Calculated properties

[HSE] Ti3Cu4O8 in #166: computed Eg^dir = 1.90 eV
[r2SCAN+rVV10] B-type Y2O3: magnetization M = 0.0 μB/atom
[r²SCAN] In4PdRh3 in #139: D_calc = 10.88 g/cm3, energy relative to competing phases = 14 meV atom⁻¹, cohesive energy Ec = 4.27 eV per atom, density of states at the Fermi level = 0.34 per eV per atom
[r²SCAN] Ni3SiH in #127 (remark: with most of the surface rearranged): elongation ratio of the Wulff shape = 1.02, flatness of the equilibrium crystal shape = 1, average surface energy γ_avg of the Wulff particle = 1.59 J/m^2, E_f of a 5 nm nanoparticle = -0.198 eV per atom, Wulff crystal sphericity = 0.95
[r²SCAN] WO3 in #122: energy gain on self-trapping of an excess electron = 0.18 eV, energy of the self-trapped electron level below the conduction band edge = 0.76 eV
[HSE] Sb2Te2S in #166: computed Eg^dir = 0.50 eV
[r2SCANh] Mg6Ge9N16 in P1: magnetization M = 0.0 μB/atom
[r²SCAN] TmZrGa4 in I-4m2, (001) surface (remark: on the Tm side of (001), next to Ga and Tm): r2SCAN N2* dissociation barrier = 0.49 eV, r²SCAN co-adsorption energy of adjacent N2 fragments = -2.40 eV
[r²SCAN] MoAlGa6In8F32 in #2 (remark: the magnetic order is undecided): magnetization M = 0.1 μB/atom
[r²SCAN] LaTh2NbO8 in I-42m, (110) surface: surface energy σ = 1.2 J/m^2
[r²SCAN] GaRhSc2 in #225: average volume per atom = 18 Å³ per atom
[r2SCANh] Ca23ZnSb8(BO3)8 in P3: computed electronic band gap = 1.7 eV